Q: What does r2SCAN meta-GGA give for a Zn atom (bonded to 4 O; 3.75 Å from the defect) at an O vacancy (charge 0; the missing O was bonded to 2 Ga and 1 Zn; nearest metals Ga at 2.1 Å, Ga at 2.4 Å, Zn at 2.6 Å, In at 3.6 Å and In at 3.6 Å) in amorphous InGaZnO4 of low density (4.75 g/cm³) (remark: not checked against measurements; a learned potential made the glass; with the core hole its sign may differ)?
A: The ΔEB(Zn 1s, initial state) with respect to the pristine-film Zn average is 0.53 eV and the ΔEB(Zn 1s, initial state) with respect to the same site in the defect-free cell is 0.03 eV.